We ran HISS on an O vacancy with 2 N in place of 2 O beside it near the interface of amorphous La2O3 on amorphous SiO2 (1.8 Å into the amorphous La2O3 from interface 1) (remark: one site in one model; a metastable level in HSE06; involves a charge at which two N have bonded as N2 or its anion; the defect moves or rebonds away from this site; includes a wider rearrangement of the stack; an unsure charge correction; the same calculation in HSE06 missed its lab check) and found that its (+4/+3) charge transition level above the VBM of amorphous La₂O₃ is 3.25 eV and its (+3/+2) charge transition level above the VBM of amorphous La₂O₃ is 3.24 eV.